Computed values

In the lab, Si (Fd-3m) shows a smallest direct gap of 3.5 eV (298 K, at zone centre). We ran HSE06 on type-VIII clathrate Si and found that its theoretical min. direct gap is 2.03 eV.

We ran HSE06 on triclinic CsTaWO5F2 (space group P1) and found that its theoretical min. direct gap is 4.24 eV.

We ran HSE06 on CsK(SH)(SeH) (space group P21/m) and found that its theoretical min. direct gap is 3.90 eV and its theoretical fundamental gap including spin–orbit effects is 3.85 eV.

When monoclinic Cu2HfI6 (space group P21/c) is calculated with r2SCAN+rVV10, the theoretical min. direct gap is 1.63 eV.

We ran B3LYP on rhombohedral ordered Sr0.5Ca0.5ZrO3 (space group R-3) and found that its theoretical min. direct gap is 6.76 eV, its density ρ is 4.61 g cm⁻³ and its ΔE vs. competing phases is 25 meV/atom.

We ran HSE06 on rhombohedral LaAcP2 (space group R-3m) and found that its theoretical min. direct gap is 0.63 eV and its theoretical fundamental gap including spin–orbit effects is 0.29 eV.

We ran HSE06 on Cu3Be2B3Te8 (space group P2221) and found that its theoretical min. direct gap is 1.87 eV.

We ran r2SCAN on perovskite-type RbNbO3 (space group Amm2) and found that its theoretical min. direct gap is 3.67 eV.